formula	case	method	remark	energy of the +1/0 transition level relative to the valence-band edge of Al0.25Ga0.75N [eV]
Ga vacancy with added H near the interface of Si3N4 on the polar faces of Al0.25Ga0.75N	interface 1: metal-face Al0.25Ga0.75N(0001)/Si3N4, 3.2 Å into Al0.25Ga0.75N	HSE06 hybrid DFT	one site in one model; a broken-symmetry spin state; this method missed its lab check	0.84